* BuNH2 adsorbed on amorphous SiO2 with 4.1 F per nm², molecular adsorption, coverage 0.69 nm⁻²: ωB97M-V//r²SCAN+rVV10 (remark: not checked against measurements; distant slab atoms move, so it may depend on the cell's size; one small patch, and a learned potential made the glass; the surface is metastable, as it has a lower form) adsorption energy, defined as E(adsorbate/surface) − E(surface) − E(free adsorbate) -0.97 eV
* H2Se on the 2×1 reconstructed Si(100) surface terminated by one Cl per dimer atom, molecular adsorption, coverage 0.85 nm⁻²: HSE06-D3//r²SCAN+rVV10 (remark: not checked against measurements) adsorption energy, defined as E(adsorbate/surface) − E(surface) − E(free adsorbate) -0.21 eV